Formula & Space group & Theory & Volume per atom [Å3/atom] \\
\hline
K2Na2SiO4 & C2/m & SevenNet-l3i5+D3(BJ) (machine-learned potential) & 13.2 \\
fluorine & R$\bar{3}$m & vdW-DF-cx & 16.4 \\
Tl3BiS4 & I4/mmm & LDA & 24.0 \\
Ru5Cu3 & P-6m2 & r2SCAN & 13.0 \\